Calculations on tetragonal zinc beryllium selenide (Zn3BeSe4) (space group I-42m) with Meep, on r²SCAN+rVV10 with the gap of HSE06 yield an efficiency of one zone of a flat lens at a wavelength of 532 nm of 66 %.
With Meep, on r²SCAN with the gap of HSE06, we obtain for hexagonal strontium mercury titanium oxide (SrHg3Ti4O12) (space group P6_3/mcm) an efficiency of one zone of a flat lens at a wavelength of 532 nm of 59 %.
With Meep, on r²SCAN with the gap of HSE06, we obtain for hexagonal ordered Ge0.125Si0.875C (space group P6_3mc) an efficiency of one zone of a flat lens at a wavelength of 532 nm of 67 %.
With Meep, on r²SCAN with the gap of HSE06, we obtain for tetragonal SiSe2 (space group I-42d) an efficiency of one zone of a flat lens at a wavelength of 532 nm of 66 %.
With Meep, on r²SCAN with the gap of HSE06, we obtain for TiSi15C16 (space group P3m1) an efficiency of one zone of a flat lens at a wavelength of 532 nm of 72 %.
With Meep, on r²SCAN with the gap of HSE06, we obtain for monoclinic TiSi39C40 (space group Pm) an efficiency of one zone of a flat lens at a wavelength of 532 nm of 68 %.
Calculations on CS2 (space group I-42d) with Meep, on r²SCAN with the gap of HSE06 yield an efficiency of one zone of a flat lens at a wavelength of 532 nm of 74 %.